Calculated properties

Crystal	Symmetry	Case	Theory	Remark	Result
rhombohedral Sn6PAs3	No. 166	-	DFT-LDA	doubtful	D(E) averaged from about 0.2 eV below to about 0.2 eV above E_F 0.279 states/eV per atom
tetragonal Cu2TlS2	No. 139	-	GGA-PBE	-	D(E) averaged from about 0.2 eV below to about 0.2 eV above E_F 0.546 states/eV per atom
rhombohedral Ni3Cu	No. 166	-	BLYP	-	D(E) averaged from about 0.2 eV below to about 0.2 eV above E_F 1.393 states/eV per atom; avg. Fermi velocity v_F 2.458 10⁵ m/s; spin polarization ratio near the Fermi energy -72.79 %; maximum local spin moment 0.626 μB
trigonal ZrTaN2	No. 164	-	r²SCAN	-	D(E) averaged from about 0.2 eV below to about 0.2 eV above E_F 0.403 states/eV per atom; avg. Fermi velocity v_F 5.155 10⁵ m/s
orthorhombic NaIn	No. 59	-	GGA-PBE	-	D(E) averaged from about 0.2 eV below to about 0.2 eV above E_F 0.369 states/eV per atom
Hf4ZrN5	R-3m	+2% biaxial strain in the (010) plane	GGA-PBE	-	D(E) averaged from about 0.2 eV below to about 0.2 eV above E_F 0.311 states/eV per atom
rhombohedral ZrWN2	No. 166	10 GPa	r²SCAN	-	D(E) averaged from about 0.2 eV below to about 0.2 eV above E_F 0.423 states/eV per atom; avg. Fermi velocity v_F 6.480 10⁵ m/s
orthorhombic Ta2Nb2AsP3	No. 25	-	GGA-PBE	doubtful: the k-mesh, or the interpolation on it, may be too coarse	D(E) averaged from about 0.2 eV below to about 0.2 eV above E_F 0.122 states/eV per atom
rhombohedral TiNbCN	No. 160	-	GGA-PBE	-	D(E) averaged from about 0.2 eV below to about 0.2 eV above E_F 0.336 states/eV per atom; avg. Fermi velocity v_F 6.418 10⁵ m/s
tetragonal IrMn	No. 123	-	rSCAN	not the ground state	D(E) averaged from about 0.2 eV below to about 0.2 eV above E_F 0.757 states/eV per atom; avg. Fermi velocity v_F 5.081 10⁵ m/s; spin polarization ratio near the Fermi energy 20.36 %; maximum local spin moment 3.143 μB
TiPBr	-	2D slab, in-plane uniaxial ε = +3%, ⊥ shortest lattice translation, other dimensions kept constant	GGA-PBEsol	doubtful	D(E) averaged from about 0.2 eV below to about 0.2 eV above E_F 0.176 states/eV per atom
orthorhombic ScVGa2	No. 47	-	DFT-LDA	-	D(E) averaged from about 0.2 eV below to about 0.2 eV above E_F 0.715 states/eV per atom; avg. Fermi velocity v_F 3.065 10⁵ m/s
orthorhombic ZrTaTi2Si4	No. 47	-	r²SCAN	-	D(E) averaged from about 0.2 eV below to about 0.2 eV above E_F 0.507 states/eV per atom
cubic LaIn3	No. 221	-	rev-vdW-DF2	doubtful: the k-mesh, or the interpolation on it, may be too coarse	D(E) averaged from about 0.2 eV below to about 0.2 eV above E_F 0.523 states/eV per atom; avg. Fermi velocity v_F 5.993 10⁵ m/s
orthorhombic Cu5NiSn2	No. 38	ε_biax = -2% in the (010) plane	r²SCAN	-	D(E) averaged from about 0.2 eV below to about 0.2 eV above E_F 0.376 states/eV per atom; mean in-plane stress σ_∥ (positive = tensile) -2.883 GPa
MgAu2SiO4	P-3m1	-	PBE+U+D3	-	D(E) averaged from about 0.2 eV below to about 0.2 eV above E_F 0.680 states/eV per atom